{"compound": "FePd4(110) surface", "space_group": "I4/m, #87", "system": "8.6 Å thin film", "method": "optPBE-vdW", "net magnetization [μB per atom]": 0.90}